Q: What does r²SCAN give for In3Ga2AsSb4 [R3m] (-2.25% uniaxial strain along [0001]) (remark: without LO-TO splitting)?
A: The top optical phonon is 247 cm-1.